Formula, Symmetry, System, Theory, Remark, Defect formation energy [eV]
Ti2CoCu3Al2, Pm, "neutral Ti vacancy (next to 4 Al, 6 Cu and 4 Ti), 32-atom cell, from the pure elements", r²SCAN, -, 1.91
V7Al, Cmmm, "neutral Va_V (next to 2 Al and 6 V), aluminum-rich, 32 atoms/cell", GAM, doubtful: it includes the strain energy of another functional's geometry, 3.74
Lu5Ge3O, P63/mcm, "neutral O vacancy, 36-atom cell, from the pure elements", PBEsol, -, 5.90
CsCuSe4, P2_12_12_1, "neutral Ar_i, 48-atom supercell, referenced to the pure elements", PET-OMat-S (machine-learned potential), -, 0.95
BaAgSn, P4/nmm, "neutral Ag_Sn, 24-atom supercell, referenced to the pure elements", PET-MAD-S 1.6 (machine-learned potential), -, 0.77
Ga2B5P6Sb, R3m, "neutral Vac_P (site 6 of 6), 42-atom supercell, referenced to the pure elements", HSE06, doubtful: it includes the strain energy of another functional's geometry, 1.82
YScInN3, P2/m, "neutral In-on-Y antisite, 24-atom cell, from the pure elements", SevenNet-0 (machine-learned potential), -, 3.84
YPt4GaAl2, R-3m, "neutral Al_Ga, 32-atom supercell, referenced to the pure elements", rev-vdW-DF2, doubtful: it includes the strain energy of another functional's geometry, -1.06
Sr2Pt4Si3, C2, "neutral Vac_Pt (4-fold site), 36-atom supercell, referenced to the pure elements", r²SCAN, "doubtful: the cells may differ in a second way, such as a distortion that only some of them made, so their differences needn't come from the stated change", 1.82
Sr3Cu2Zn2As4, P-3m1, "neutral Cu_As (3-fold site), 33-atom supercell, referenced to the pure elements", r²SCAN, -, 3.77
CaRhGe2, C2/m, "neutral Ge_Rh, 32-atom supercell, referenced to the pure elements", r²SCAN+SOC, doubtful: it includes the strain energy of another functional's geometry, 1.14
Hf2NbAl, P4/mmm, "neutral Vac_Nb, 32-atom supercell, referenced to the pure elements", PBEsol, -, 1.18
Rh4ZnGe2, P4/mmm, "neutral N_i, 28-atom supercell, referenced to the pure elements", r²SCAN+D3(BJ)-ATM, -, 2.46
TiNb14Al, P4/mmm, "neutral Vac_Nb (site 3 of 5), 32-atom supercell, referenced to the pure elements", PBEsol, -, 3.11
α-CuP2O4H4, -, "neutral Vac_O (site 2 of 2), 44-atom supercell, referenced to the pure elements", HSE06+D3(BJ), doubtful: it includes the strain energy of another functional's geometry, 3.85
Pd5CuSe8, I-4m2, "neutral Cu_Pd (6-fold site), 28-atom supercell, referenced to the pure elements", r²SCAN, -, 0.70
LiHSe, Cc, "neutral Li vacancy, 72-atom cell, from the pure elements", HSE06, doubtful: it includes the strain energy of another functional's geometry, 3.97
CaRuPd2Ga4, R-3m, "neutral Vac_Ca, 32-atom supercell, referenced to the pure elements", SevenNet-0 (machine-learned potential), -, 2.47
TlAsSe3, P21, "neutral Se-on-As antisite, 40-atom cell, from the pure elements", r²SCAN, -, 1.15
InGa3Al2Sb6, C2, "neutral Sb_Ga (site 1 of 3), 36-atom supercell, referenced to the pure elements", r²SCAN+SOC, doubtful: it includes the strain energy of another functional's geometry, 1.94
PbVO3Cl, Pnma, "neutral Va_O (2-fold site), 48-atom supercell, referenced to the pure elements", PBEsol, -, 2.88
Zn3In2Ge3N8, Pm, "neutral Vac_N (site 2 of 8), 32-atom supercell, referenced to the pure elements", PBEsol, -, 2.72
Sr2Cu6As5, I4/mmm, "neutral Cu vacancy (4-fold site), 26-atom cell, from the pure elements", PBEsol, -, -0.02
Pt5NiGe3, Cm, "neutral Ge_Pt (site 3 of 3), 27-atom supercell, referenced to the pure elements", PBEsol, -, 1.81
Ta4Al5, I4/mmm, "neutral Al vacancy (next to 8 Al and 4 Ta), 27-atom cell, Ta-rich", HSE06, doubtful: it includes the strain energy of another functional's geometry, 1.37
mercuric iodide, -, "neutral Vac_I (site 1 of 3) in a sheet, mercury-rich, 24 atoms/cell", MACE-MPA-0 (machine-learned potential), -, 0.46
CoSi4, P3121, "neutral Co vacancy, 30-atom cell, Si-rich", r²SCAN, -, 2.92
CrPd6Sn, P4/mmm, "neutral Vac_Sn, 32-atom supercell, referenced to the pure elements", r²SCAN, -, 3.11
Hf3Co2Zn3, P31m, "neutral Vac_Zn, 24-atom supercell, referenced to the pure elements", HSE06, doubtful: it includes the strain energy of another functional's geometry, 1.66
Cd5ZnS3Se3, Cm, "neutral Cd vacancy (site 4 of 5), 24-atom cell, from the pure elements", r²SCAN, -, 4.24
Si9C, I-4, "neutral H_i, silicon-rich, 30 atoms/cell", HSE06, doubtful: it includes the strain energy of another functional's geometry, 1.82
gadolinium sesquichloride, C2/m, "neutral Vac_Gd (5-fold site), chlorine-rich, 30 atoms/cell", MACE-MPA-0 (machine-learned potential), -, -3.44